formula, space group, case, functional, remark, change in rigid work of separation per La atom relative to the pure crystal [eV], critical cleavage stress σ_c for rigid separation [GPa], "peak traction change Δσ_max/σ_max,0 relative to the pure crystal [%]"
cubic copper, Fm3̄m, "cleavage fracture on a (111) plane decorated with La_Cu substitutional defects, 4.52 La atoms/nm² (1 per 4 primitive surface cells), charge-neutral supercell, cleaved between atomic layers 2.06 Å apart", r²SCAN, not checked against measurements; the guests by themselves already part the crystal, -2.00, 7.24, -67.5